Simulation summary

a-HfO2 slab with 6.7 surface OH per nm², tetrakis(dimethylamido)hafnium adsorbed on a full inhibitor layer of (dimethylamino)dimethyl(3,3,3-trifluoropropyl)silane (bound by SiMe2(C2H4CF3)(NMe2) + H* → SiC5H10F3* + C2H7N; 1.7 per nm²), 1.19 nm² periodic slab, gas held at 10 Pa | transition-state theory on optB88-vdW//r2SCAN+rVV10 (remark: not checked against measurements; one patch of a glass that a learned potential made; with estimated vibrations) | log10 of the equilibrium fractional coverage by the intact molecule, ignoring reactions (250 °C) -6.0
clean (100) surface of TiN, RuO4 adsorbed on a full inhibitor layer of methanesulfonic acid (bound by MeSO3H → CH3SO3* + ½ H2; 5.6 per nm²), less one molecule per cell,, supercell area of 1.78 nm² | rev-vdW-DF2//r2SCAN+rVV10 (remark: not checked against measurements) | molecular adsorption energy (negative if bound) -3.66 eV